Computed values

Task: estimate the RPBE result for Al diffusion within the Σ5 symmetric tilt grain boundary with (310) boundary plane and [001] tilt axis in fcc Cu (remark: the same calculation in r2SCAN missed its lab check).
Answer: migration energy of the substitutional aluminum–copper vacancy complex along [001] 0.49 eV, migration energy of the substitutional aluminum–copper vacancy complex along [1-30] 0.61 eV and Al interstitial(cy) migration barrier along [001] 0.41 eV